Calculations on barium iron tantalate (Ba2FeTaO6) (P4/mmm) with LAK (remark: not the ground state) yield a total magnetic moment per atom of 0.48 Bohr magnetons per atom.
Calculations on Fe2Co3Ag3 (P4mm) with r2SCAN yield a total magnetic moment per atom of 1.44 Bohr magnetons per atom.
Calculations on RuZrSr2O6 (I4/m) (biaxial ε∥ = -2%, (001) plane) with PBEsol yield a total magnetic moment per atom of 0.20 Bohr magnetons per atom.
Calculations on CoCu (P63/mmc) with WC yield a total magnetic moment per atom of 0.78 Bohr magnetons per atom.
With PBE, we obtain for NiCoO2 (P2/m) (biaxial ε∥ = -3%, (010) plane) a total magnetic moment per atom of 0.00 Bohr magnetons per atom.
With PBE, we obtain for NiPtCoFe3 (P3m1) (biaxial ε∥ = -2.25%, (0001) plane) a total magnetic moment per atom of 1.67 Bohr magnetons per atom.
With r2SCAN, we obtain for FeGe2 (P4/mmm) a total magnetic moment per atom of 0.57 Bohr magnetons per atom.
Calculations on MgCo4Ge (P-6m2) with r2SCAN yield a total magnetic moment per atom of 1.05 Bohr magnetons per atom.
With PBE, we obtain for O3-type NaCrS2 (R-3m) (-2% biaxial strain in the (0001) plane) a total magnetic moment per atom of 0.75 Bohr magnetons per atom.
Calculations on Heusler SnMnRh2 with PBE yield a total magnetic moment per atom of 1.19 Bohr magnetons per atom. When it is measured, the saturation moment per atom is 0.775 μB (L2_1).
Calculations on NbRuO4 (Cmmm) with revPBE yield a total magnetic moment per atom of 0.06 Bohr magnetons per atom.
Calculations on Pd3Co3Sb2 (P4mm) with SCAN yield a total magnetic moment per atom of 0.62 Bohr magnetons per atom.
With PBE, we obtain for FeScB4 (Pbam) a total magnetic moment per atom of 0.00 Bohr magnetons per atom.
Calculations on Cr2AgNaF8 (Immm) with PBE yield a total magnetic moment per atom of 0.50 Bohr magnetons per atom.
Calculations on Fe2PCl (P4mm) (-1% uniaxial deformation along [110]) with r²SCAN+rVV10 yield a total magnetic moment per atom of 1.29 Bohr magnetons per atom.
With PBEsol, we obtain for Ir2FeMoB2 (Pmn2_1) (biaxial ε∥ = +2%, (010) plane) a total magnetic moment per atom of 0.35 Bohr magnetons per atom.